Calculated properties

* rhombohedral PtTe (No. 166), scheme: MBD-FI, parts: layers: HSE06 without dispersion (on r2SCAN+D4's structures) exfoliation energy per unit area from dispersion-uncorrected HSE06 20.2 meV/Å²